Simulation summary

formula	symmetry	case	theory	remark	result
amorphous SiO2 bearing 4.1 fluorine atoms per square nanometer	-	reaction F* + HfCp(NMe2)3 → NMe2* + Hf(C5H5)F(NMe2)2 (HfCp(NMe2)3 = (cyclopentadienyl)tris(dimethylamido)hafnium), A = 1.45 nm² per cell	r2SCAN+rVV10	not checked against measurements; one patch of a glass that a learned potential made; the slab has a lower form	energy change of reaction from isolated reactants to adsorbed products -1.26 eV; reaction energy between isolated reactants and isolated products -0.62 eV; by-product desorption energy 0.64 eV
the gas-phase dissociation TaF3Cl → TaF2Cl + F	-	-	CCSD(T)//ωB97X-D3(BJ)	not checked against measurements	bond dissociation energy at 0 K 5.68 eV
aqueous [Ti(C7H5O2)(OH)3(H2O)2]	-	distorted octahedral, singlet, ligand bound by 1 carboxyl O; ligand, in any protonation state: benzoate	ωB97M-V/SMD//B3LYP-D4 with no outer waters	-	Ti-O(carboxyl) bond order (Wiberg) 0.47; lowest Ti–OH Wiberg bond index 0.93; largest Wiberg index between titanium and any coordinated OH⁻ 1.01; smallest Wiberg bond order among the Ti–OH2 bonds 0.21; maximum Ti–OH₂ Wiberg bond index 0.29
methyl-terminated OSG (SiCOH) with Me/Si = 1.0 (Si22C22O33H66 cell)	-	one N2 molecule, static, min.-energy site, 1 cell, d(center–nearest atom) = 2.39 Å in pristine glass, min. contact d(N···H) = 2.76 Å	r2SCAN+rVV10	the glass is a bond-switching model	highest harmonic frequency of the guest (host atoms fixed) 2500 cm^-1; 2nd highest harmonic frequency from the guest-only partial Hessian 110 cm^-1; ω_harm of the guest (3rd highest mode, fixed host) 100 cm^-1; 4th highest harmonic normal-mode frequency of the gas species with the glass network fixed 90 cm^-1; 5th highest harmonic normal-mode frequency of the gas species with the glass network fixed 70 cm^-1; 6th highest harmonic normal-mode frequency of the gas species with the glass network fixed 50 cm^-1
uncovered (110) face of tungsten	-	C atom (in C2H5O; bonded to 2 H, O and C) of reacted Si(OEt)4 (split into C6H15O3Si (on W) and C2H5O (on W)), adsorbed at an areal density of 0.88/nm²	PBEsol ΔSCF on r2SCAN+rVV10 geometries	not checked against measurements; other products may be lower	core-level C 1s binding-energy shift (relative to C bonded to 2 H, O and C in gaseous Si(OEt)4, after adding the adsorbate-free surface's work function) -0.77 eV
bare W(110) versus hydroxylated wurtzite ZnO(0001), with 5.6 bridging OH per nm²	-	initial uptake of tetrakis(dimethylamido)hafnium after the inhibitor (dimethylamino)trimethylsilane (100 Pa; a layer with a one-molecule gap in each cell wherever it stays), P_prec = 10 Pa	transition-state theory on rev-vdW-DF2//r2SCAN+rVV10 (no better than guessing on published processes)	this method missed its lab check on sticking probabilities; first steps on ideal surfaces, not a film's selectivity; this approach missed its lab check on selectivity; uptake on W(110) may be too high	orders of magnitude by which uptake on W(110) is faster than on ZnO at 350 °C 0.0
low-density amorphous structure of InGaZnO4 at 4.75 grams per cubic centimetre	-	Ga atom (bonded to 4 O; 3.39 Å from the defect) at an O vacancy holding one H (charge -1; as H on metal; the missing O was bonded to 1 Ga and 2 Zn; nearest metals Ga at 1.8 Å, Zn at 2.3 Å, Zn at 2.7 Å, In at 3.1 Å and Ga at 3.8 Å)	LAK on r2SCAN geometries	such values missed their lab check; a learned potential made the glass; metals trap two of the electrons, and in HSE06 such forms are almost never as stable as charge +1	⁷¹Ga quadrupole coupling C_Q (eQV_zz/h) -24.7 MHz
a-HfO2 (6.7 OH/nm²)	-	reaction O-H* + HfCp(OMe)3 → O-Hf(OMe)3* + CpH (HfCp(OMe)3 = (cyclopentadienyl)trimethoxohafnium) at a full inhibitor layer of bis(dimethylamino)dimethylsilane (bound by SiMe2(NMe2)2 + H* → SiC4H12N* + C2H7N; 1.7 per nm²), A = 1.19 nm² per cell	ωB97M-V//r2SCAN+rVV10	not checked against measurements; one patch of a glass that a learned potential made	saddle-point energy relative to the isolated reactants 0.08 eV; activation barrier from the adsorbed state 1.03 eV; transition-state energy difference between the inhibited and uninhibited surfaces (inhibited − uninhibited, each at its best site) 1.59 eV; energy change of reaction from isolated reactants to adsorbed products -2.10 eV; reaction energy between isolated reactants and isolated products -1.61 eV
cubic BAs	F-43m	F on As's site, charge -1, 1 unpaired electron, F relaxed off the site, no free-carrier scattering	PBEsol (partly with r2SCAN force constants) + T-matrix and Boltzmann transport	the same calculation in r2SCAN missed its lab check on dopants that give free carriers; leaves out scattering by the defect's spin or reorientation	number density of defects degrading the 300 K lattice thermal conductivity by 10% 3.5e+17 cm⁻³; number density of defects degrading the 300 K lattice thermal conductivity by 50% 3.6e+18 cm⁻³
MoOBr4* → MoBr4* + O* on the Si-terminated (10-11) surface of hexagonal MoSi2	-	-	harmonic transition-state theory on r2SCAN+rVV10//rev-vdW-DF2	the same calculation in rev-vdW-DF2 missed its lab check on barriers; the surface itself rearranges; only an estimate, as no saddle converged; further bonds break past the saddle	decadic logarithm of the forward rate coefficient in s⁻¹ at 200 °C 6.9; decadic logarithm of the forward rate coefficient in s⁻¹ at 300 °C 8.0; decadic logarithm of the forward rate coefficient in s⁻¹ at 400 °C 8.7; base-10 logarithm of the per-site reverse rate constant in s⁻¹ at 300 °C and unit coverages 2.4
beta-carborundum	-	vacancy-H pair (V_C–H_i), 3C polytype, charge 0, spin 1/2, about C2v symmetry, nucleus: C with 4 Si at 1.87 to 1.89 Å, 1.87 Å from the atom with the most spin, mean of 4 alike	DD-PBE0 on HSE06 geometries	-	carbon-13 contact hyperfine coupling 7.45 MHz; dipolar ¹³C hyperfine coupling constant T (A∥ = a_iso + 2T) 2.09 MHz; site spin magnetisation (Voronoi-cell integration) 0.018 electrons
dissociative (e,2e) ionization of gas-phase Fe(CO) to Fe⁺ and neutral CO	-	-	ωB97M-V//ωB97X-D3(BJ)	not checked against measurements; a ground state's spin is unsure; the neutral has a lower form	thermochemical reaction threshold ΔE(0 K) 7.97 eV
interstitial C at the coincidence interface of NiAl(110) with two sheets of graphene	-	1 solute atom/1.04 nm², supercell matching 9:20 surface cells, rotation θ = 30°, ε(graphene) = 0.8%, -1.2%	rev-vdW-DF2	the same calculation in r2SCAN missed its lab check; an idealized interface, with no sites tried inside the graphene	solute-induced change in the work of separation per solute atom in the Rice-Wang model, solute on the NiAl side after fracture (negative = embrittling) 0.04 eV
gas-phase dissociative attachment (e + AlF(OH) → OH⁻ + AlF)	-	-	r2SCAN-D4//ωB97X-D3(BJ)	not checked against measurements	thermochemical reaction threshold ΔE(0 K) 1.90 eV
cyclo[CH2CH2CH2CH2CH2CH2CHCH](ads) on Ir(111)	-	-	detailed balance with unit sticking on rev-vdW-DF2	this method missed its lab check on binding energies	log10 k_des(200 °C) in s⁻¹ 0.9; log10 k_des(300 °C) in s⁻¹ 3.8; log10 k_des(400 °C) in s⁻¹ 5.9
gaseous InMe(iPr)	-	name: isopropyl(methyl)indium	ωB97M-V without VV10//ωB97X-D3(BJ)	not checked against measurements	mean electronic polarisability at zero frequency 15.6 Å³
Mo(cyclo[C(CH2CH2)CHCHCHCH])(EtCp) adsorbed on Mo(110)	-	-	r2SCAN+rVV10//rev-vdW-DF2	the same calculation in rev-vdW-DF2 missed its lab check	formation energy E_f with respect to solid molybdenum and gaseous CH4 and H2 11.82 eV
one Ag atom on free-standing monolayer 1H-MoS2 with a 21.8° tilt boundary of pentagons and heptagons, with Mo-Mo bonds	-	where it lands	r2SCAN+rVV10	this method missed its lab check	out-of-plane distance from the center plane of the sheet 2.43 Å
anatase TiO2 with 4 Sn for Ti in 8 formula units	-	one quasi-random cell, stress-free, space group P2221, the ideal anatase cell's axes a ≤ b	PBEsol on r2SCAN+rVV10 geometries	not checked against measurements	mean Sn Born charge Z* parallel to a 4.43 e; mean Born charge of tin in the b direction 4.43 e; Born effective charge along c averaged over all Sn ions 4.63 e; mean Ti Born charge Z* parallel to a 5.85 e; mean Born charge of titanium in the b direction 5.85 e; Born effective charge along c averaged over all Ti ions 4.94 e
reaction Ni(tmeda)Cl2(g) + 6 SiH3Cl(g) → NiSi2(s) + tmeda(g) + 4 SiCl2(g) + 9 H2(g)	-	tmeda: tetramethylethylenediamine	RPBE//rev-vdW-DF2	this method missed its lab check, putting depositions too far uphill	E_elec(products) − E_elec(reactants) 3.13 eV; ΔG_rxn (200 °C, each gas at 1 bar) -1.69 eV; ΔG_rxn (300 °C, each gas at 1 bar) -2.57 eV; ΔG_rxn (400 °C, each gas at 1 bar) -3.46 eV
amorphous In-Ga-Zn oxide (In:Ga:Zn = 3:2:1)	-	O atom (neighbours Ga at 1.92 Å (which has 5 O), In at 2.09 Å (5 O), In at 2.16 Å (6 O), In at 2.47 Å (5 O); 3.69 Å from the defect) at an O vacancy (charge +2; the missing O was bonded to 2 In and 2 Ga; nearest metals In at 2.2 Å, Ga at 2.2 Å, Ga at 2.3 Å, In at 2.4 Å and In at 3.0 Å)	r²SCAN	such values missed their lab check; a learned potential made the glass; includes a lasting rearrangement of the glass	¹⁷O quadrupole coupling constant (C_Q) 3.16 MHz; quadrupolar asymmetry parameter ηQ 0.65
oxidation of the Si–Si bond in the silicon cluster model SiHF2-SiH3 by HO2⁻ in aqueous solution	-	3 addl. explicit H2O, 1 M etchant, alt. path (not lowest found), stepwise oxidation	PBE0-D3(BJ)/SMD//B3LYP-D4	this method missed its lab check; rough, as a constrained structure stands in for a saddle	activation free energy at 25 °C (largest rise from the reactants or any earlier minimum) 76.2 kJ/mol
Ni2SrGe2	I4/mmm, tetragonal	structure optimized with r2SCAN	PBEsol	-	product of bulk resistivity and electron mean free path for current along a, with constant mean free path 9.14 ×10⁻¹⁶ Ω m²; ρλ along the c axis at constant λ 13.5 ×10⁻¹⁶ Ω m²; constant-mean-free-path ρλ (harmonic mean over the three principal axes) 10.2 ×10⁻¹⁶ Ω m²
one Ru atom on free-standing monolayer h-BN with a four-atom hole (one B and its three neighbours)	-	where it lands	r2SCAN+rVV10	this method missed its lab check	out-of-plane distance from the center plane of the sheet 0.00 Å